Calculated properties

Compound  Space group  Case  Theory  Remark  Result
beta-silicon nitride  P6_3/m  Si-site Pd, charge 0, spin 1, about C1 symmetry, nucleus: N with 2 Si at 1.72 to 1.73 Å and 1 Pd at 1.98 Å, 1.98 Å from the atom with the most spin  r2SCAN on HSE06 geometries  the ground state is unsure; the sign means little, as η is near 1  CQ(¹⁴N) 3.13 MHz
BN  F-43m  Fe on B's site, charge 0, spin 5/2, about Td symmetry, nucleus: N with 3 B at 1.53 Å and 1 Fe at 1.81 Å, 1.81 Å from the atom with the most spin, mean of 4 alike  r2SCAN on HSE06 geometries  -  CQ(¹⁴N) -1.63 MHz; site spin magnetisation (Voronoi-cell integration) 0.196 electrons
wurtzite aluminum nitride  P6_3mc  Al-site Ir, charge -1, spin 3/2, about C3v symmetry, nucleus: N with 3 Al at 1.84 to 1.85 Å and 1 Ir at 2.14 Å, 2.14 Å from the atom with the most spin, mean of 3 alike  r2SCAN on HSE06 geometries  -  CQ(¹⁴N) 1.63 MHz; site spin magnetisation (Voronoi-cell integration) 0.184 electrons
wurtzite gallium nitride  P6_3mc  Ag at an interstitial site, charge +2, spin 1/2, about Cs symmetry, nucleus: N with 4 Ga at 1.94 to 1.95 Å, 2.76 Å from the atom with the most spin  r2SCAN on HSE06 geometries  -  CQ(¹⁴N) 0.26 MHz; site spin magnetisation (Voronoi-cell integration) 0.065 electrons